Crystal	Symmetry	Functional	Volume [Å^3/atom]
Ag3AuGa4Te8	P1, No. 1	r2SCAN+rVV10	30.0